With PBEsol, we obtain for zinc blende SnGe a volume of 28.6 Å³ per atom.

With PBEsol, we obtain for ruthenia (RuO2) in P4_2/mnm a resistivity times mean free path, ρλ (along c) of 11.17 10⁻¹⁶ Ω m².

With evGW@r2SCAN, we obtain for La2OSeF2 in R-3m a calculated band gap of 5.37 eV.

Calculations on Cd2AgTlF4Cl2 in I4mm (under 1 GPa pressure) with r²SCAN (remark: without LO-TO splitting) yield a highest zone-center phonon frequency of 463 cm⁻¹.

Calculations on 2H-barium nickel trioxide in P6_3/mmc with LDA (remark: without LO-TO splitting) yield a highest zone-center phonon frequency of 675 cm⁻¹.

Calculations on Pb2SeTe in Pmc2_1 with PET-OMat-S (machine-learned potential) yield a formation energy of -0.41 eV per atom.

With PBEsol+D3, we obtain for BeSe in P4/nmm (+0.5% uniaxial strain along [100]) a calculated band gap of 4.07 eV. When unstrained BeSe (adamantine, F-43m) is measured, the band gap is 4.3 eV (300 K).

Calculations on N4S5 in P2_1 with optB86b-vdW yield a calculated band gap of 0.77 eV.